First-principles data

compound, space group, system, theory, remark, result
a-In-Zn-O (cation ratio In:Zn = 1:1), -, "Zn atom (bonded to 3 O; 3.77 Å from the defect) at an O vacancy holding one H (charge -1; as H on metal; the missing O was bonded to 1 In and 2 Zn; nearest metals Zn at 1.7 Å, In at 1.9 Å, Zn at 2.0 Å, Zn at 3.1 Å and Zn at 3.4 Å)", r2SCAN, "such values missed their lab check; a learned potential made the glass; it may ionize in a larger cell; metals trap two of the electrons, and in HSE06 such forms are almost never as stable as charge +1", zinc-67 quadrupolar coupling C_Q 50.2 MHz; asymmetry η_Q of the quadrupole coupling tensor 0.22
HCl(ads) on Si-terminated t-WSi2(112) (N precoverage = 7.2 nm⁻²), -, 1.24 nm² cell, rev-vdW-DF2, the surface itself rearranges; an adsorbed state may be short-lived, "net adsorbate charge (Bader partitioning of the electron density) 0.05 e; work function change upon adsorption, ΔΦ -0.46 eV; upper end of the adsorbate's harmonic vibrational spectrum 2795 cm^-1"
amorphous oxide with a metal composition of In:Ga:Zn = 1:4:1, -, "O atom (bonded to 1 In, 1 Ga and 1 Zn; 3.28 Å from the defect) at an O vacancy (charge +2; the missing O was bonded to 1 In and 2 Ga; nearest metals Ga at 2.6 Å, In at 2.6 Å, Ga at 2.8 Å, Ga at 3.0 Å and Ga at 3.2 Å)", LAK on r²SCAN geometries, such values missed their lab check; a learned potential made the glass, electric quadrupole coupling constant C_Q of the O-17 nucleus 5.38 MHz
adsorbed Ru monomer at a type-B step (triangular microfacet) on Ag(111), -, -, transition-state theory on PBEsol with r²SCAN+rVV10's prefactor, "the same calculation in r2SCAN+rVV10 missed its lab check on barriers; the adatom is metastable, as it's lower once it enters or rearranges the surface", k_edge per path for hopping along the step foot (T = 25 °C) 8000 s⁻¹; k_edge per path for hopping along the step foot (T = 100 °C) 400000 s⁻¹; k_edge per path for hopping along the step foot (T = 250 °C) 3.4e+07 s⁻¹; k_edge per path for hopping along the step foot (T = 400 °C) 4.1e+08 s⁻¹
4H-SiC, P63mc, "Be on Si's site next to S on C's site, 4H polytype, charge +1, spin 1/2, on the hexagonal site of Si and the quasi-cubic site of C, about C1 symmetry, nucleus: S with 1 Be at 2.09 Å and 3 Si at 2.17 to 2.19 Å, part of the defect, 3.08 Å from the atom with the most spin", HSE06, the isotropic part lacks core polarization, A_iso(³³S) 4.49 MHz; ³³S axial hyperfine coupling constant b (where A∥ = a + 2b) 3.20 MHz
"fluorinated bixbyite In2O3(111), with 10.1 F per nm²", -, "recoil ejection of InF from the surface, kick along the outward normal to the group InF as a whole with ligands that it shared with its neighbours, which has 2 In-O, 3 In-F and 1 F-In bonds to the surface and whose In lies 1.32 Å below the highest atom, 1.78 nm² cell at 0 K", r2SCAN, not checked against measurements, energy to remove a neutral InF fragment to infinity without any relaxation 9.66 eV
bare (111) surface of cubic bixbyite Y2O3, -, "C atom (in CHO2; bonded to H and 2 O) of reacted HCOOH (split into CHO2 (on Y) and H (on O)), coverage 0.52 per nm²", r²SCAN ΔSCF on r²SCAN+rVV10 geometries, not checked against measurements; other products may be lower, initial-state effect on the carbon 1s binding-energy shift with respect to C bound to H and 2 O in gas-phase HCOOH -0.06 eV
a-Ga-Zn-O (cation ratio Ga:Zn = 1:5), -, "Zn atom (bonded to 5 O; to 4 O without the defect; 2.56 Å from the defect) at an O vacancy holding two H (charge +2; as one H on metal and a hydroxyl; the missing O was bonded to 4 Zn; nearest metals Zn at 1.9 Å, Zn at 2.0 Å, Zn at 2.4 Å, Zn at 2.7 Å and Zn at 3.5 Å)", r2SCAN, "not checked against measurements; a learned potential made the glass; without the cell's charged background, about 0.2 eV higher per unit of positive charge; with the core hole its sign may differ", "Zn 1s binding energy shift in the initial-state approximation, relative to the Zn mean in the pristine film 0.32 eV; initial-state chemical shift of the Zn 1s XPS binding energy from the same atom's defect-free value 0.26 eV"
oxidation of the Si–H bond in the silicon cluster model Si(SiH3)2(OH)–H by ClO⁻ in aqueous solution, -, "3 further explicit waters, etchant at 1 mol/L, multistep oxidation", B3LYP-D4/C-PCM, "this method missed its lab check; only the oxidant's O transfer was searched, and its Cl transfer may be much faster", G(top) − G(bottom) at 25 °C for the two points that set the ωB97M-V barrier 57.6 kJ mol⁻¹
"the aqueous cleavage of the Sn-O bond of Sn(OH)3-OZn(OH)(H2O)2 (a cluster model of an oxide of In, Ga, Zn or Sn, such as IGZO or ITO) by oxalic acid", -, "3 further explicit waters, etchant at 1 mol/L, a path on which the metal first binds the new group", ωB97M-V/C-PCM//B3LYP-D4, "this method missed its lab check; includes the metal's uptake of water; the metal may hold too few waters; forms with a further bridge, which can be much lower, were left out", "Gibbs free energy of the reactant complex relative to the separated reactants at 25 °C -124.3 kJ mol⁻¹; ΔG of TS1 for Sn-O bond formation at 25 °C with respect to the separate reactants -135.7 kJ mol⁻¹; Gibbs free energy at 25 °C of intermediate Int1 (after the metal binds a new ligand other than water, before bond cleavage) referenced to the infinitely separated reactants -160.9 kJ mol⁻¹; free energy of the second transition state (formation of the Sn–O bond) relative to the isolated reactants at 25 °C -142.1 kJ mol⁻¹; ΔG of the second intermediate vs. separated reactants (bond intact, new ligand other than H2O on the metal, 25 °C) -211.5 kJ mol⁻¹; Gibbs energy of the third transition state relative to the separated reactants (Sn-O forms, Sn-O breaks and H transfer, 25 °C) -125.9 kJ/mol"
In substituting for Hf near the a-HfO2/a-InGa3Zn2O8 interface, -, "0.6 Å into the amorphous HfO2 from interface 2, at a site bonded to 6 O, Fermi level at the VBM of amorphous InGa3Zn2O8, against tetragonal In and hcp Hf", HSE06, one site in one model; a hybrid's energy for a metal is a doubtful reference; not checked against measurements, formation energy of the 0 charge state 7.61 eV; formation energy of the -1 charge state 8.56 eV
a-Ga-Zn-O (cation ratio Ga:Zn = 1:2), -, "O atom (of a hydroxyl; neighbours Zn at 2.01 Å (which has 4 O), Zn at 2.04 Å (4 O), Zn at 2.05 Å (4 O); H at 0.969 Å; 0.97 Å from the defect) at interstitial H (charge +1; as a hydroxyl; nearest metals Zn at 2.4 Å, Zn at 2.5 Å, Zn at 2.6 Å, Zn at 3.2 Å and Zn at 3.2 Å)", r²SCAN ΔSCF, "a learned potential made the glass; without the cell's charged background, about 0.2 eV higher per unit of positive charge", O 1s BE shift vs. mean O BE of the defect-free film 1.77 eV
HfSiO4, I41/amd, "P on Si's site next to Y on Hf's site, in its lowest form at each charge", HSEsol, not checked against measurements, "relaxation volume in charge state 0 6.3 Å³; dE_f/dε for biaxial strain in the (001) plane, tension positive, q = 0 -182 meV/%; strain coefficient of the formation energy for uniaxial stress along [100], tension positive, charge state q = 0 -86 meV/%"
zircon-type ZrSiO4, -, "substitutional N on the O site (N(O)), net spin 2 μB at charge +3 and 1 μB at charge +2, in a metastable form at charge +2", r2SCAN, one charge is never the lowest (negative U); the same atoms are lower as another defect, mass-weighted atomic displacement between the relaxed +3 and +2 charge states 3.28 amu^½ Å; largest shift in atomic position between the relaxed +3 and +2 charge states 0.53 angstrom
Al3 Ru2, "I4/mmm, no. 139", "bound P–vacancy pair, with the vacancy on the Al site,, the lowest of the inequivalent Al sites", RPBE on rescaled r²SCAN geometries, not checked against measurements, log10 of the vacancy concentration per host atom required to trap 50% of the P at 100 °C -72.6; log10 of the vacancy concentration per host atom required to trap 50% of the P at 400 °C -40.6; log10 of the vacancy concentration per host atom required to trap 50% of the P at 800 °C -25.8
β-Si3N4, "P6_3/m, no. 176", "Si–Ti defect pair (Si(N)–Ti(Si)), charge +2, spin 3/2, on the N site with 3 Si at a mean 1.74 Å, about Cs symmetry, nucleus: Si with 4 N at 1.71 to 1.78 Å, 3.09 Å from the atom with the most spin, mean of 2 alike", HSE06, the ground state is unsure; the isotropic part lacks core polarization, ²⁹Si HFC A_xx (principal value of smallest magnitude) -4.94 MHz; ²⁹Si principal hyperfine coupling constant (intermediate in magnitude) -5.49 MHz; silicon-29 hyperfine interaction along the principal axis of strongest coupling -6.39 MHz
gas-phase reaction of V(N(CH3)2)4 with CH3OH to form V(N(CH3)2)3(CH3O) and HN(CH3)2, -, -, PW6B95-D3(BJ)//ωB97X-D3(BJ), the same calculation in ωB97M-V missed its lab check on activation energies, ΔH‡(298 K) relative to separated reactants on the doublet surface 13.6 kJ mol⁻¹
"SiHCl3* dissociation to SiHCl2* + Cl* on the Co/Si termination of CoSi(100), Cl-precovered at 8.5 nm⁻²", -, 1.17 nm² cell, harmonic transition-state theory on rev-vdW-DF2, "this method missed its lab check on clean surfaces' barriers; the saddle has no imaginary mode on a rigid slab; the layer rearranges into a higher form than its reference, and a lower one may exist; any barrier to entering the layer is left out", "log10(s_r) at 300 °C, with s_r the reactive sticking coefficient without blocking by the layer -24.9"
a-In-Ga-O (cation ratio In:Ga = 1:2), -, "O atom (bonded to 2 In and 1 Ga; to 3 In and 1 Ga without the defect; 2.53 Å from the defect) at interstitial H (charge -1; as H on metal; nearest metals In at 1.7 Å, In at 2.3 Å, Ga at 3.0 Å, In at 3.1 Å and Ga at 3.1 Å)", r2SCAN, such values missed their lab check; a learned potential made the glass; usually not the lowest form at this charge, electric quadrupole coupling constant C_Q of the O-17 nucleus 3.76 MHz; asymmetry η_Q of the quadrupole coupling tensor 0.68
a-Ga-Zn-O (cation ratio Ga:Zn = 5:1), -, "Ga atom (neighbours O at 1.83, 1.84, 1.86 and 1.87 Å; nearest metal Ga at 2.88 Å; 2.1 Å from the defect) at an O vacancy (charge +2; the missing O was bonded to 4 Ga; nearest metals Ga at 2.0 Å, Ga at 2.1 Å, Ga at 2.3 Å, Ga at 2.4 Å and Ga at 3.6 Å)", r2SCAN, "not checked against measurements; a learned potential made the glass; without the cell's charged background, about 0.2 eV higher per unit of positive charge; with the core hole its sign may differ", "Ga 1s binding energy shift in the initial-state approximation, relative to the Ga mean in the pristine film 0.61 eV; initial-state chemical shift of the Ga 1s XPS binding energy from the same atom's defect-free value 0.63 eV"
Mg-decorated Σ9 (221)[1-10] symmetric tilt grain boundary in bcc Mo, -, "substituting for Mo, 1.12 solute atoms per nm²", PBEsol + Landauer transport, the same calculation in r2SCAN missed its lab check on pure metals' clean boundaries; may not be converged, segregation-induced change in GB specific resistance 0.015 fΩ m²; RA product 0.861 fΩ m²; electron reflection coefficient R (mean) 51.6 %; Landauer conductance per unit cross-sectional area 0.5995 ×10¹⁵ S/m²
Al3 Ta1, "I4/mmm, no. 139", "D022 structure, under a constant hydrostatic tension of 2 GPa, in tension along [001], other stresses relaxed, stress and strain counted from the hydrostatic state", r2SCAN, -, "lowest phonon frequency at 12.5% tensile strain (small-supercell wavevectors, translational modes excluded, negative if imaginary) 1.54 THz"
amorphous oxide with a metal composition of In:Ga:Zn = 2:3:1, -, "O atom (bonded to 2 Ga and 1 Zn at 1.80 to 1.93 Å), defect-free, quenched sample 5", HSE06 on r²SCAN geometries, such values missed their lab check; a learned potential made the glass, electric quadrupole coupling constant C_Q of the O-17 nucleus 5.43 MHz
reaction Cu(P(CH3)3)(acac)* → Cu(CH3C(O)CHC(CH2)O)(P(CH3)3)* + H* on Al-terminated θ-CuAl2(001) precovered with 5.5 CH3 per nm², -, "1.83 nm² cell, acac: acetylacetonate", rev-vdW-DF2, "this method missed its lab check on clean surfaces' barriers; the surface itself rearranges; the layer rearranges into a higher form than its reference, and a lower one may exist", "apparent activation barrier, referenced to the gas-phase reactant -1.38 eV; transition-state destabilisation relative to the clean surface, both energies referenced to the gas (positive = less stable) 0.60 eV"